{"compound": "Cd6HgSe7", "space_group": "R3m", "system": "zinc dopant on a cadmium site (Zn_{Cd}) (site 4 of 6), substituted fraction x = 1/18", "method": "HSE06 hybrid DFT", "theoretical widest gap near the Fermi level [eV]": 1.010, "theoretical gap between filled and empty levels [eV]": 1.010}
{"compound": "BaGaGe", "space_group": "P63/mmc", "system": "La substituting for Ba (site 2 of 2), 1 in 12", "method": "SOGGA11", "density of states within about 0.4 eV of the Fermi level [states/eV per atom]": 0.422}
{"compound": "In2GaN3", "space_group": "P31m", "system": "neutral missing nitrogen atom (V_{N}) (next to 1 Ga and 3 In), 36-atom host supercell", "method": "HSE06 hybrid DFT", "theoretical widest gap near the Fermi level [eV]": 1.915, "theoretical gap between filled and empty levels [eV]": 0.000}
{"compound": "Sr2Ag3Zn4Sn", "space_group": "P-4m2", "system": "neutral missing strontium atom (V_{Sr}), supercell size: 30 atoms, reference: pure elements", "method": "HSE06 hybrid DFT", "remark": "doubtful: it includes the strain energy of another functional's geometry", "formation energy [eV]": 2.72}
{"compound": "LiTiSi2O6 clinopyroxene (001)", "space_group": "C2/c", "system": "9.9-Å-thick slab", "method": "r2SCAN meta-GGA", "mean distance to the nearest neighbour [Å]": 1.684, "distance between the film's outermost nuclei [Å]": 8.908, "shortest distance between two atoms [Å]": 1.552}
{"compound": "AlB2-type HfB2", "space_group": "P6/mmm", "system": "(10-11) surface, 6.4 Å film", "method": "HSE06 hybrid DFT", "theoretical band gap [eV]": 0.00, "lab value": "bulk HfB2 (P6/mmm): band gap = 0 eV (a metal, no gap)"}
{"compound": "Y3AlN", "space_group": "Pm-3m", "system": "indium dopant on an aluminum site (In_{Al}), substituted fraction x = 1/8", "method": "r2SCAN+SOC", "density of states within about 0.4 eV of the Fermi level [states/eV per atom]": 0.378}
{"compound": "Y4Ru3Ni", "space_group": "I4/mmm", "system": "(100) surface, 7.1 Å film", "method": "r2SCAN meta-GGA", "mean distance to the nearest neighbour [Å]": 2.842, "distance between the film's outermost nuclei [Å]": 4.930, "shortest distance between two atoms [Å]": 2.734}